Calculated properties

NpO2F2, sheet | PBEsol+U+SOC | largest spin moment on one atom: 1.089 μB | largest orbital moment on one atom, in size: 1.922 μB
OTiY₃ in Pm-3m | hybrid DFT (HSE06) (remark: doubtful) | largest spin moment on one atom: 1.472 μB
MnPtS₂Se₂ in Cm, (1,1) superlattice | PBEsol+SOC | largest spin moment on one atom: 2.974 μB | largest orbital moment on one atom, in size: 0.016 μB
PdPtSb₂Tm₂ in P-4m2, (1,1) superlattice | hybrid DFT (HSE06) | largest spin moment on one atom: 1.978 μB
MgMnSe2 in P4/nmm, 2 + 2 superlattice | MVS (remark: not the ground state) | largest spin moment on one atom: 4.509 μB
GdKSe₂ in R-3m | hybrid DFT (HSE06) | largest spin moment on one atom: 6.872 μB
AuFeY₂ in P4/mmm | DFT (LDA) (remark: doubtful) | largest spin moment on one atom: 0.000 μB
MoTaO4 in P2/m | rMGGAC | largest spin moment on one atom: 2.495 μB
CeSeBr in P4/nmm | DFT-PBEsol | largest spin moment on one atom: 0.894 μB
CoFeGa₂Ir₂Mn₂ in P-4m2 | hybrid DFT (HSE06) | largest spin moment on one atom: 3.998 μB
CaO₃SrV in P2/c, (2,2) superlattice | r2SCAN+D3(BJ) (remark: not the ground state) | largest spin moment on one atom: 2.380 μB
Br₄MnRb₂ in I4/mmm | DD-r2SCANH (remark: not the ground state) | largest spin moment on one atom: 4.691 μB
O₃Sr₂V in P-3m1 | r2SCAN+D3(BJ) (remark: not the ground state) | largest spin moment on one atom: 2.422 μB
NaCuMnTeSe in P3m1, 1 + 1 superlattice | BEEF-vdW | largest spin moment on one atom: 4.237 μB
UOTe in P4/nmm | hybrid DFT (HSE06) | largest spin moment on one atom: 2.038 μB; vs experimental value: ordered moment = 2 μB (PbFCl type, for U)
Cs2NiRhS4 in P2/m, 1 + 1 superlattice | hybrid DFT (HSE06) | largest spin moment on one atom: 1.290 μB
Co₃Ge₂RuSi₂Y₂ in Pmm2, (1,1) superlattice | AM05 (remark: doubtful) | largest spin moment on one atom: 0.115 μB
Ta2Nb2Mn3Fe in Pmm2, 4 + 4 superlattice | DFT-PBEsol (remark: doubtful: differences from other cells or methods may come from unequal k-meshes, smearings or other settings) | largest spin moment on one atom: 0.908 μB
ordered Hf₀.₅Ti₀.₅Br₁.₅Cl₁.₅ in P31m, (1,1) superlattice | HSE06+D3(BJ) (remark: doubtful) | largest spin moment on one atom: 0.004 μB
ordered Ta₂Mo₀.₅W₀.₅Fe in P4/mmm, (2,2) superlattice | DFT (r2SCAN) (remark: doubtful: differences from other cells or methods may come from unequal k-meshes, smearings or other settings) | largest spin moment on one atom: 1.828 μB
HfS₂Se₂V in P3m1, (4,4) superlattice | HSE06+D3(BJ) | largest spin moment on one atom: 1.335 μB
Cl₅KRbTi in Pmm2, (2,2) superlattice | hybrid DFT (HSE06) | largest spin moment on one atom: 0.885 μB
F₆FeNa₂Zn in Amm2, (2,2) superlattice | r2SCAN-L | largest spin moment on one atom: 3.655 μB
InSmTe₂ in R-3m | hybrid DFT (HSE06) | largest spin moment on one atom: 5.575 μB
ordered NdCd₀.₅Hg₀.₅ in P4/mmm, (1,1) superlattice | DFT-PBEsol | largest spin moment on one atom: 3.251 μB | density of states within about 0.4 eV of the Fermi level: 3.391 states/eV per atom | spin polarisation near the Fermi level: 81.43 %
WMnO4 in Cmcm | r2SCAN0 (remark: not the ground state) | largest spin moment on one atom: 4.610 μB; vs experimental value: WMnO4 (P2/c): ordered moment = 4.42 μB (for Mn)
MnPtSe₄ in C2/m | rMGGAC | largest spin moment on one atom: 3.584 μB
ClPrS in P4/nmm | hybrid DFT (HSE06) | largest spin moment on one atom: 1.905 μB
AsGd₂O₈V in Pmma, (2,2) superlattice | DFT (r2SCAN) | largest spin moment on one atom: 6.754 μB
ordered Hf₀.₅Ti₀.₅Cl₃ in P-31m | HSE06+D3(BJ) (remark: doubtful) | largest spin moment on one atom: 0.002 μB
As₂Ca₂Eu₂O in I4/mmm, (1,1) superlattice | hybrid DFT (HSE06) | largest spin moment on one atom: 6.916 μB
MgMnMo2O8 in P2, 1 + 1 superlattice | LDA+U | largest spin moment on one atom: 4.421 μB